{"compound": "IrSi", "space_group": "Pnma, orthorhombic", "system": "MnP prototype, b < a < c setting, pure shear stress on (001) along [010], other strains free to relax", "method": "r2SCAN", "strain along the plane normal under 14% shear [%]": 4.2, "strain along the plane normal under 17.5% shear [%]": 6.1}
{"compound": "InAs", "space_group": "F4̄3m, cubic", "system": "biaxial tension, εxx = εyy, σzz = 0, z ⊥ (100)", "method": "r2SCAN", "ε⊥ at biaxial strain ε∥ = 12% [%]": -14.8, "ε⊥ at biaxial strain ε∥ = 14% [%]": -17.6, "ε⊥ at biaxial strain ε∥ = 16% [%]": -20.4, "ε⊥ at biaxial strain ε∥ = 18% [%]": -23.8, "ε⊥ at biaxial strain ε∥ = 20% [%]": -27.9, "ε⊥ at biaxial strain ε∥ = 21% [%]": -30.2}
{"compound": "Ru", "space_group": "P6₃/mmc, hexagonal", "system": "under (112̄0)[0001] shear, all other stress components relaxed", "method": "r2SCAN", "remark": "past the first instability in r2SCAN", "strain along the plane normal under 14% shear [%]": 0.2, "strain along the plane normal under 17.5% shear [%]": 0.1, "strain along the plane normal under 19.2% shear [%]": -0.1, "strain along the plane normal under 21% shear [%]": -0.4}
{"compound": "Mo₅Si₃", "space_group": "I4/mcm, tetragonal", "system": "W₅Si₃-type, (110)[11̄1] shear, other stress components relaxed", "method": "r2SCAN", "strain along the plane normal under 1.4% shear [%]": 0.0, "strain along the plane normal under 3.5% shear [%]": 0.1, "strain along the plane normal under 7% shear [%]": 0.4, "strain along the plane normal under 10.5% shear [%]": 0.8, "strain along the plane normal under 14% shear [%]": 1.5, "strain along the plane normal under 17.5% shear [%]": 2.2}